Computed values

r2SCAN+rVV10 gives a neutral vacant Co site (next to 10 Co and 2 Pt) in Co$_8$Pt in No. 139 (27-atom cell, Co-rich) (remark: doubtful: it includes the strain energy of another functional's geometry) a defect formation energy of 1.6 eV.
PBEsol gives a substitutional Bi impurity at the Pb site in La$_5$Pb$_3$S in No. 193 (1 in 12) a DOS within ~0.4 eV of E$_F$ of 0.775 states/eV per atom.
vdW-DF2 gives a neutral vacant S site (site 1 of 4) in a sheet of Hf$_3$PtS$_8$ (36-atom cell, from the pure elements) (remark: doubtful: it includes the strain energy of another functional's geometry) a defect formation energy of 1.3 eV.
r2SCAN+SOC gives a substitutional W impurity at the Pt site in A15 Nb$_3$Pt (1 in 8) a substitution energy E$_{sub}$ of 1.2 eV.